First-principles data

Within HSE12, IrRh₇ intermetallic [#225] is found to have a calculated band gap of 0.00 eV.

211 MAX phase AlV₂C was studied in EV93, where its calculated band gap equals 0.00 eV. In the lab, it shows a band gap of 0 eV (MAX phase, a metal, no gap).

Sr₁₀N₄SeS₃ [#1] (biaxially strained by -1% in the (010) plane) was studied in HSE06, where its calculated band gap equals 1.64 eV.

Within HSE12, tantalum vanadium germanide (Ta₄V₂Ge₅) [#72] is found to have a calculated band gap of 0.00 eV.

Within HSE06+D3(BJ), ZrTeS2 [Pm] (+1% biaxial strain in the (001) plane) is found to have a calculated band gap of 0.65 eV.

Au7Al [P-1] was studied in PBEsol, where its calculated band gap equals 0.00 eV.

Within RS-DDH, Ge₂Sn₃ZnO₆ [#99] is found to have a calculated band gap of 1.45 eV.

Si₂C₃ [#74] (biaxially strained by +1.6% in the (010) plane) was studied in HSE06+D3(BJ), where its calculated band gap equals 0.00 eV.

hafnium palladium oxide (Hf₂PdO) [#63] was studied in HSE06, where its calculated band gap equals 0.00 eV.

Within HSE06, barium zinc oxide (Ba₂ZnO₃) [#71] (ε_[100] = -1%, uniaxial) is found to have a calculated band gap of 2.21 eV.

La₂Cs₂TeSe₃ [#156] was studied in PBE0, where its calculated band gap equals 3.05 eV.

Within PBEsol, TiAuNiGa intermetallic [#216] is found to have a calculated band gap of 0.00 eV.

MgIr₂Ga₂ intermetallic [#127] (P = 3 GPa) was studied in PBEsol, where its calculated band gap equals 0.00 eV.

Within PBEsol+DMFT, FeRb₂Se₂O₆ [#166] (using the K₂FeSe₂O₆ cell parameters) is found to have a calculated band gap of 2.63 eV.

Within HSE06, Mn₂P₂O₇ [#12] (using the Co₂P₂O₇ cell parameters) is found to have a calculated band gap of 4.61 eV.

Within HSE06+D3(BJ), C6H6BrN [P21/m] (at 6 GPa) is found to have a calculated band gap of 4.46 eV.